DFT results

Within rVV10, B substituting for C (B_C) in V4ZnGeC2 [No. 187] (on 1 of 8 sublattice sites) (remark: doubtful: it includes the strain energy of another functional's geometry) is found to have an energy of substitution of 0.60 eV.
A freestanding sheet of C3NH5Br [No. 2] (2-layer-thick film) was studied in HISS, where its computed min. direct gap equals 5.417 eV and its directionally averaged hole effective mass (harmonic mean) equals 5.563 m₀.
Within rVV10, As substituting for S (next to 2 Ag and 2 Pt) in Pt2AgS4 [P2/m] (1 in 16) (remark: doubtful: the moment doesn't fit the electron count, so bands are partly filled on this k-mesh) is found to have a total spin moment per cell of 0.816 Bohr magnetons and a maximum local spin moment of 0.187 Bohr magnetons.
Hf substituting for Zr (Hf_Zr) in beta-ZrSi (on 1 of 12 sublattice sites) was studied in hybrid DFT (HSE06), where its electronic density of states near the Fermi level (within about 0.4 eV) equals 0.263 states/eV per atom.